DFT results

compound, space group, case, theory, remark, result, lab value
B20 AlPt, P213, -, PBE, -, cell parameter a 4.915 Å, a = 4.866 Å (FeSi type)
AuI (gold iodide), P42/ncm, "(001) biaxial strain, ε_∥ = +3%", HSE03, -, theoretical largest energy gap near the Fermi level 2.293 eV; theoretical energy gap between occupied and unoccupied states 2.293 eV, -
Sn7C (tin carbide), P-43m, -, PET-OMAD-S (machine-learned potential), -, mean atomic volume 29.0 Å^3/atom, -
Ba3SrTe4 (barium strontium telluride), Pm-3m, -, PBEsol, -, ΔH_f -1.75 eV/atom, -
ZrTa5C6 (zirconium tantalum carbide), P-3m1, -, r2SCAN, -, density of electronic states g(E) within roughly 0.4 eV on either side of the Fermi level 0.283 states/eV per atom, -
GeN4Si2, P21/m, "C-on-N substitution (CN) (site 3 of 4), 1 out of 16", LDA, doubtful: it includes the strain energy of another functional's geometry, energy of substitution 3.86 eV, -
zinc-blende GaP, F-43m, "(110) surface, 9.7 Å film", PBE, -, EA 4.28 eV, "electron affinity = 3.45 eV (single crystal, (110) face, cleaved surface, approximate preliminary value, photoemission)"
A-type O3Y2, -, "As-on-O substitution (AsO) (6-fold site), +1% biaxial strain in the (0001) plane, 1/18 doping", PBE, -, net magnetic moment of the simulation cell (spin only) 1 μB; maximum local spin moment 0.328 μB, -
Ge3Si2Sn(11-20) surface, P3m1, H-terminated 6.1 Å slab, PET-OMat-S (machine-learned potential), -, γ (relative to bulk and molecular H2) 0.133 J/m², -
Al2Ga4N3P3, P3m1, "neutral antisite P on the N sublattice (PN) (site 1 of 3), 36-atom supercell", PBE, -, mean radial shift ⟨Δr⟩ of the defect's first neighbours (negative if inward) 0.300 Å; maximum host-atom displacement Δr_max 0.349 Å, -
AgCuNiSn, Pmn21, "(100) surface, 8.9 Å film", r2SCAN, doubtful: it includes the strain energy of another functional's geometry, surface energy σ 1.01 J/m², -
LiInW2O6, Fm-3m, -, r2SCAN, -, ΔH_f -1.92 eV/atom, -
RbPb2PBr2, P-6m2, "S substituting for P, 1 in 4", PBEsol, -, theoretical energy gap between occupied and unoccupied states 0.000 eV, -
AgCuIn4 intermetallic, I422, "(100) slab, 10.2 Å thick film", r2SCAN, -, density of electronic states g(E) within roughly 0.2 eV on either side of the Fermi level 0.413 states/eV per atom, -
CHfN2Nb2(10-10) surface, P-3m1, 8.2 Å thick film, PBEsol, -, average distance from each atom to its closest neighbor 2.084 Å; geometric slab thickness excluding atomic radii 6.804 Å; smallest interatomic separation 2.009 Å, -
InGaBi2 intermetallic, R-3m, "Zn-on-In substitution (ZnIn), 1 out of 7", PBE, -, cell parameter a 4.254 Å; lattice parameter c 22.05 Å; average distance from the dopant site to its 6 nearest neighbors 2.974 Å; change in average atomic volume -1.511 %, -
SrAg2Sn2 intermetallic, I4/mmm, "(100) slab, 4.6 Å thick film", vdW-DF2, -, WF 3.88 eV, -
L10 FePt(110) surface, P4/mmm, 11.4 Å thick film, PBE, doubtful: it includes the strain energy of another functional's geometry, surface energy σ 2.14 J/m², -
VReB4 (vanadium rhenium boride), P-6m2, "neutral vacant Re site (Va_Re), 24-atom supercell", PBE, -, density of electronic states g(E) within roughly 0.4 eV on either side of the Fermi level 0.458 states/eV per atom, -
Ga3In3SSe2Te3, -, two-dimensional structure, PBEsol+D3(BJ), doubtful, EA 4.50 eV, -
Rb3Bi intermetallic, -, "(0001)-cut slab, ~12 Å thick, outermost Rb replaced by Cs", PBE, -, average distance from each atom to its closest neighbor 3.874 Å; thickness excluding van der Waals radii 9.996 Å; nearest-neighbor distance between a substituted site and the rest of the film 4.087 Å, -
Ag2BrCl, R-3m, "Pb-on-Ag substitution (PbAg), 1 out of 14", LDA, -, energy of substitution 0.07 eV, -
VS, Pnma, "(001) surface, 11.4 Å film", PBE, -, WF 4.44 eV, -
ThTc2Si2 (thorium technetium silicide), I4/mmm, "Sr-on-Th substitution (SrTh), biaxially strained by +1.6% in the ordered crystal's own (001) plane, 1 out of 5", PBEsol, -, energy of substitution 1.73 eV, -